Simulation summary

We ran ωB97M-V/SMD//B3LYP-D4 on cleavage of the Si–C bond in Si(OH)F<sub>2</sub>-CH<sub>3</sub>, a molecular model of low-k organosilicate glass, by aqueous HF (3 additional explicit H₂O, etchant at 1 mol L⁻¹, associative reaction path) (remark: this method missed its lab check) and found that its Gibbs energy of the reactant complex relative to the separated reactants (25 °C) is 25.0 kJ/mol, its Gibbs energy of the first transition state relative to the separated reactants (Si-F forms and 2 H transfers, 25 °C) is 55.3 kJ/mol, its Gibbs energy of the intermediate relative to the separated reactants (adduct, 25 °C) is 25.5 kJ/mol, its Gibbs energy of the second transition state relative to the separated reactants (Si-C breaks and 2 H transfers, 25 °C) is 147.1 kJ/mol and its Gibbs energy of the product complex relative to the separated reactants (25 °C) is -59.7 kJ/mol.
We ran r²SCAN on an O atom (bonded to 2 In and 2 Zn; 3.72 Å from the defect) at interstitial H (charge +1; as a hydroxyl; nearest metals Ga at 2.4 Å, Zn at 2.5 Å, In at 2.9 Å, Zn at 2.9 Å and Zn at 3.0 Å) in InGaZnO<sub>4</sub> in a low-density amorphous state at 5.24 g/cm³ (remark: such values missed their lab check; a learned potential made the glass; includes a lasting rearrangement of the glass) and found that its quadrupole coupling C_Q of ¹⁷O is 1.37 MHz and its field-gradient asymmetry η is 0.64.
When Al(NMe2)3 adsorbed on bare C54-TiSi2(001) (intact molecule, surface coverage 0.64 nm^-2) is calculated with r2SCAN+rVV10 (remark: the thin slab distorts; the surface is metastable, as it has a lower form), the net Bader charge on the adsorbate is -0.04 e and the work function change on adsorption is -0.62 eV.
We ran r2SCAN+rVV10//rev-vdW-DF2 on the dissociation of adsorbed AlH<sub>2</sub>I into adsorbed AlHI and H on Cu(111) (remark: this method puts whole depositions too far uphill; an adsorbate has partly split) and found that its reaction energy (each species adsorbed separately) is -0.11 eV.
When an O atom (bonded to 1 Ga and 3 Zn; 2.84 Å from the defect) at interstitial H (charge -1; as H on metal; nearest metals Ga at 1.6 Å, Ga at 2.3 Å, Zn at 2.6 Å, Zn at 3.1 Å and Zn at 3.3 Å) in a-InGaZnO (In:Ga:Zn = 1:3:6) is calculated with r²SCAN (remark: not checked against measurements; a learned potential made the glass; usually not the lowest form at this charge; without the cell's charged background, about 0.2 eV higher per unit of positive charge; with the core hole its sign may differ), the initial-state O 1s binding-energy shift (relative to its element's mean in the defect-free film) is -0.52 eV and the initial-state O 1s binding-energy shift (relative to the same atom without the defect) is -0.09 eV.
We ran HSE06 on the N_O defect in a-In-Ga-Zn-O with a cation ratio of In:Ga:Zn = 2:3:1 (first shell of the O site before the defect is introduced: Ga at 1.98 Å, In at 2.14, 2.20 and 2.28 Å) (remark: a learned potential made the glass; not checked against measurements, and a related check on crystals missed; the RPA puts such levels lower in energy; one site in one model) and found that its transition level below conduction band (+1/-1) is 0.82 eV.
When the reaction MoF6 → MoF5* + F* (dissociative adsorption) on clean α-Al<sub>2</sub>O<sub>3</sub>(0001) surface (cell cross-section 1.37 nm² parallel to the surface) is calculated with r2SCAN+rVV10 (remark: not checked against measurements; the path was followed in a higher electronic state; the surface has already gained unpaired spins), the adsorption energy before reaction (negative if bound) is -1.57 eV.
We ran HSE06 on a pair made of a C atom occupying an O lattice site and a F atom occupying an O lattice site (C<sub>O</sub>–F<sub>O</sub>) in baddeleyite-type HfO<sub>2</sub> (most favourable atomic arrangement for each defect charge) (remark: the pair may not be bound; an unsure charge correction; not checked against measurements) and found that its relaxation volume (charge +4, Fermi level at the valence band top) is 1.8 Å³ and its relaxation volume (charge +4, Fermi level at the conduction band bottom) is 2.1 Å³.
We ran r2SCAN+rVV10 on the reaction Zr(NMe2)4 → C8H23N4Zr* + H* (by C-H scission; Zr(NMe2)4 = tetrakis(dimethylamido)zirconium) at a full inhibitor layer of bis(dimethylamino)dimethylsilane (bound by SiMe2(NMe2)2 → SiC4H12N* + C2H6N*; 1.3 per nm²) on bare W(110) (1.48 nm² cell) and found that its reacting C-H distance at the transition state is 1.57 Å, its reacting H-W distance at the transition state is 1.84 Å and its reacting C-W distance at the transition state is 2.31 Å.
We ran r2SCAN+rVV10 on the reaction O-GaEt2* → O-GaHEt* + CH2=CH2 (β-hydride elimination; following O-H* + GaEt3 → O-GaEt2* + C2H6; the grafted Ga is bonded to one O and one OH of the surface) on α-cristobalite SiO<sub>2</sub>(101) with 4.9 single Si-OH groups per nm² (cell cross-section 1.63 nm² parallel to the surface) and found that its Ga-H distance at the transition state (a bond that the reaction forms) is 1.66 Å, its C-H distance at the transition state (a bond that the reaction breaks) is 1.70 Å, its Ga-C distance at the transition state (a bond that the reaction breaks) is 2.09 Å and its lower bound on the transition state's imaginary frequency is 720 cm-1.
When the gas-phase dissociative ionization e⁻ + BH2(NHtBu) → BH2 + NHtBu⁺ (rearranged) + 2 e⁻ is calculated with PBE0-D3(BJ)//ωB97X-D3(BJ) (remark: not checked against measurements), the thermochemical threshold energy at 0 K is 10.67 eV.
When PdP2 in C2/c is calculated with RPBE//rev-vdW-DF2 (remark: not checked against measurements; counts from a falsely ferromagnetic state of an element), the harmonic enthalpy of formation at 298 K (from solid Pd and black phosphorus) is -0.451 eV/atom.
When perovskite-phase SrTiO<sub>3</sub> with Hf occupying 1 of the Ti sites in 4 formula units ((111) film at +2% biaxial strain, space group P1, pseudocubic axes a ≤ b ≤ c, single domain at 0 K and fixed strain) is calculated with PBEsol (remark: the same calculation in r2SCAN+rVV10 missed its lab check; for one orientation of the dopants; the cell is polar, so this may be a frozen ferroelectric's response; r2SCAN+rVV10 missed a lab check of how strain shifts anatase's soft mode; omits the quantum motion that keeps real SrTiO3 non-polar), the polarization induced by 1 MV/cm (normal to the film, in the softer sense) is 7.13 μC/cm² and the energy density stored at 1 MV/cm (normal to the film, in the softer sense) is 3.65 J/cm³.
We ran LDA + Landauer transport on Co at the Σ7 (21-30)[0001] symmetric tilt grain boundary in hcp Ru (on Ru sites, solute coverage 1.64 atoms/nm²) (remark: the same calculation in r2SCAN missed its lab check on pure metals' clean boundaries; what a magnetic solute adds depends strongly on the functional; the functionals differ on the solute's moment; may not be converged) and found that its specific resistance added to the clean boundary's is -0.007 fΩ m², its specific resistance is 0.566 fΩ m², its mean electron reflection probability is 45.4 % and its Landauer conductance per area is 0.8009 ×10¹⁵ S/m².
We ran r2SCAN+rVV10 on the reaction [C4H10N]H* + RuO4 → [C4H10N]ORuO2(OH)* at a full inhibitor layer of butylamine (bound by BuNH2 → C4H11N*; 1.7 per nm²), less one molecule per cell, on amorphous Si<sub>3</sub>N<sub>4</sub> film surface with NH<sub>2</sub> and NH site densities of 4.3 and 4.3 nm⁻², respectively (cell footprint 1.16 nm²) (remark: not checked against measurements; its edge-sharing tetrahedra may be unusually reactive; one patch of a glass that a learned potential made; the slab has a lower form) and found that its reaction energy (from the separated reactants to the adsorbed products) is -2.23 eV.
We ran rev-vdW-DF2 on the adsorbate cyclo[C(CCH)CHCHCHCH] on a CoAl(110) slab with Al and Co both in the terminating layer and found that its net Bader charge on the adsorbate is -1.89 e, its work function change on adsorption (one adsorbate per 0.91 nm²) is -0.78 eV and its highest harmonic wavenumber of the adsorbate is 3083 cm-1.
When the aqueous equilibrium [FeF(H2O)5]²⁺ ⇌ [FeF(OH)(H2O)4]⁺ + H⁺ is calculated with LC-ωPBE-D3(BJ)/SMD//B3LYP-D4 with no outer waters and a literature proton hydration energy (remark: the same calculation in ωB97M-V/SMD missed its lab check; the method's mean absolute error on like measurements is 4.1 log units), the pKa at 25 °C is -1.7.
We ran r2SCAN+rVV10 on the band of the rock of CH3 bonded to Si (mixed with the antisymmetric Si-C stretch of CH3 bonded to Si; the 3rd highest in wavenumber of 3 such; 3 modes per cell) at the reacting site after the step O-H* + SiMe3(NMe2) → O-SiMe3* + HNMe2 on fully passivated Si(100)-2×1 with one OH on each dimer atom along one side of the row and one H on each along the other (cell covering 1.2 square nanometres) (remark: the product may have lower forms) and found that its harmonic wavenumber of the band's lowest mode is 664 cm-1 and its harmonic wavenumber of the band's highest mode is 688 cm-1.
We ran r2SCAN-D4//ωB97X-D3(BJ) on the gas-phase dissociation ZrCl3(OEt) → ZrCl2(OEt) + Cl (remark: not checked against measurements) and found that its bond dissociation energy at 0 K is 5.03 eV.
We ran r2SCAN with HSE06 band edges on Zn on Al's site in luzonite Ga3AlAs4 in P-43m (an ordered alloy, with the pure elements as reservoirs) (remark: not checked against measurements) and found that its formation energy with Fermi level in mid gap is 0.64 eV and its most stable charge with Fermi level in mid gap is -1 e.
We ran r2SCAN-D4//PBE0-D3(BJ) on the gas-phase reaction AsH2(NMe2) → AsH3 + MeN=CH2 (remark: not checked against measurements) and found that its activation enthalpy at 298 K (one step) is 313.3 kJ/mol.
When atomic C adsorbed on Sc/Si-terminated ScSi(010) (axes c < a < b) is calculated with optB88-vdW//rev-vdW-DF2 (remark: the same calculation in rev-vdW-DF2 missed its lab check), the formation energy (against CH4(g) and H2(g)) is 2.20 eV.
When Ruddlesden-Popper Sr<sub>3</sub>Ti<sub>2</sub>O<sub>7</sub> with 2 Ti replaced by Hf per 2 formula units (lowest arrangement found, stress-free, space group Cc) is calculated with r2SCAN+rVV10 (remark: not checked against measurements), the share of O in the valence band edge is 0.97, the share of Ti in the conduction band edge is 0.92 and the share of O in the conduction band edge is 0.05.
We ran transition-state theory on optB88-vdW//r2SCAN+rVV10 on the reaction RuCpEt(CO)2 → Ru(C5H5)(CO)2* + Et* (RuCpEt(CO)2 = dicarbonyl(cyclopentadienyl)(ethyl)ruthenium) on OH-terminated a-WO<sub>3</sub> (4.1 OH/nm²) as a model for tungsten native oxide (supercell area 1.46 nm², p<sub>gas</sub> = 10 Pa) (remark: r2SCAN+rVV10 missed its lab check on sticking probabilities; from a constrained structure, not a true saddle; one patch of a glass that a learned potential made; with estimated vibrations) and found that its log10 of the rate constant of the reaction from the adsorbed state in s⁻¹ (250 °C) is 6.0.